Computed values

Calculations on a Li–Ca defect pair (Li$_{\mathrm{Al}}$–Ca$_{\mathrm{Al}}$) in wurtzite aluminum nitride (P6$_3$mc) (most stable configuration of each charge state) with HSE06 (remark: not checked against measurements) yield a ΔE^f (q = 0, hydrostatic, ΔV/V$_0$ = -1.5%) of 272 meV, a ΔE^f (q = 0, hydrostatic, ΔV/V$_0$ = +1.5%) of -280 meV, an E$_{form}$(ε$_{biax}$ = -2%) − E$_{form}$(ε$_{biax}$ = 0), (001) plane, q = 0 of 403 meV, an E$_{form}$(ε$_{biax}$ = +2%) − E$_{form}$(ε$_{biax}$ = 0), (001) plane, q = 0 of -566 meV, a strain-induced shift in formation energy for the lowest-energy defect orientation, uniaxial stress along [100], -1% strain, q = 0 of -42 meV and a strain-induced shift in formation energy for the lowest-energy defect orientation, uniaxial stress along [100], +1% strain, q = 0 of -164 meV.
Calculations on Ni on B's site in cubic BAs (F-43m) (in its lowest form at each charge) with HSE06 (remark: not checked against measurements) yield a formation energy change ΔE$_{form}$ at the VBM for defect charge -1 and a -1.5% hydrostatic change in cell volume of 153 meV, a formation energy change ΔE$_{form}$ at the VBM for defect charge -1 and a +1.5% hydrostatic change in cell volume of -151 meV, a strain-induced change in formation energy of the defect in charge state -1 with the Fermi level at the valence band maximum, most favourable orientation, (001) biaxial strain of -2% of 124 meV, a strain-induced change in formation energy of the defect in charge state -1 with the Fermi level at the valence band maximum, most favourable orientation, (001) biaxial strain of +2% of -586 meV, a change in defect formation energy at -1% strain under uniaxial stress along [110] for charge state -1, most favorable orientation, Fermi level at the VBM of -25 meV and a change in defect formation energy at +1% strain under uniaxial stress along [110] for charge state -1, most favorable orientation, Fermi level at the VBM of -190 meV.